Computed values

Au (111) on top of SrTe (100); r2SCAN+rVV10; shortest distance across 2.86 Å; interface dipole 1.86 eV
Al0.875In0.125Sb/GaSb grown on GaSb(001); HSE06 with spin–orbit coupling; electron barrier from the first layer into the second -0.429 eV; hole barrier from the first layer into the second -0.334 eV; calculated first layer's gap 1.35 eV; calculated second layer's gap 0.589 eV
hexagonal MoS2 (0001) on top of AgAlS2 (101); r2SCAN+rVV10 with HSE06 band edges; valence offset (film less substrate) 0.474 eV; conduction offset (film less substrate) -1.27 eV
Mo2C (010) on top of MoSi2 (110), lattice match 2; r2SCAN+rVV10; work of separation 4.31 J/m²; shortest distance across 1.96 Å; contact potential 0.331 eV
Mg3Nb6O11 (01-12) on top of Te (10-10); r2SCAN+rVV10 with HSE06 band edges; valence offset (film less substrate) -0.299 eV; conduction offset (film less substrate) 0.470 eV
monolayer MoS2 stacked on monolayer PtSTe; r2SCAN+rVV10 with HSE06 band edges; electron barrier from the lower sheet into the upper -0.294 eV
Pm-3m PrHg(110) on F-43m BeTe(110); r2SCAN+rVV10 (remark: this method failed a lab check: work of separation); work of separation 1.17 J/m²
CaPtO3 (110) on top of CaF2 (110); r2SCAN+rVV10 with HSE06 band edges; valence offset (film less substrate) 3.52 eV; conduction offset (film less substrate) -2.86 eV
Sr5Si3 on SiGe(001); r2SCAN with HSE06 band edges; electron barrier 0.132 eV; hole barrier 0.903 eV
Mo (110)/ML α-In2Se3 (octahedral In down) junction; r2SCAN+rVV10 (remark: the sheet didn't stay whole); unrelaxed work of separation 5.02 J/m²; spacing 1.96 Å; work function of the contact 4.67 eV; change of vacuum level on adding the sheet -0.285 eV
Fe on top of amorphous ZrO2; r2SCAN with HSE06 band edges (remark: a learned potential made the glass; doubtful); hole barrier 3.62 eV
Zn0.375Cd0.625Se/Zn0.3125Cd0.6875S0.875Se0.125 on InP(001); HSE06 with spin–orbit coupling; electron barrier from the first layer into the second 0.0729 eV; hole barrier from the first layer into the second 0.393 eV; calculated first layer's gap 1.62 eV; calculated second layer's gap 2.08 eV
Ru2Si/Ge (110) interface; r2SCAN with HSE06 band edges; electron barrier 0.453 eV; hole barrier 0.200 eV
TiGe2 (010) on top of Bi (01-12), lattice match 2; r2SCAN+rVV10; work of separation 0.881 J/m²; shortest distance across 2.78 Å; contact potential 0.584 eV
Pd2Si/BAs (001) interface; DFT (r2SCAN); interface energy 0.823 J/m²
cubic GeTe (111) on top of CaZn2P2 (0001); r2SCAN+rVV10; work of separation 0.569 J/m²; shortest distance across 2.51 Å; interface dipole -0.376 eV